Computed values

1. manganese monoboride (MnB) (space group Cmcm), (001) facet, 4.4 Å thick: HSEsol E_vac − E_F 4.70 eV
2. Pu3Al (space group P4mm), substitutional tin on the aluminum site, on 1 of 8 sublattice sites: PBEsol+SOC DOS within ~0.4 eV of E_F 2.380 states/eV per atom, total magnetization of the cell 0.294 μB, largest single-site spin moment (m_max) 3.482 μB, largest orbital moment magnitude on any atom 1.565 μB
3. SrZrP2O8 (space group P-1), substitutional selenium on the oxygen site (site 7 of 8), on 1 of 32 sublattice sites: HSE06 lattice parameter a 5.212 Å, cell length b 7.975 Å, cell parameter along the c axis 8.011 Å, average nearest-neighbor distance at the doped site 2.120 Å, volumetric strain based on volume per atom 4.043 %
4. Li2NbO3 (space group C2/m), In substituting for Nb, 1 in 6: r²SCAN calculated widest band gap in the vicinity of the Fermi level 2.183 eV, calculated energy separation between the highest filled and lowest empty states 0.883 eV